DFT results

crystal  system  functional  remark  ⁶⁷Zn quadrupolar coupling constant C_Q [MHz]
InGaZnO4 (amorphous, quench rate = 270 K/ps)  Zn atom (bonded to 4 O; 3.54 Å from the defect) at interstitial H (charge -1; as H on metal; nearest metals Zn at 1.6 Å, In at 1.8 Å, Ga at 2.5 Å, Zn at 3.0 Å and In at 3.2 Å)  HSE06 on r2SCAN geometries  such values missed their lab check; a learned potential made the glass; usually not the lowest form at this charge  20.5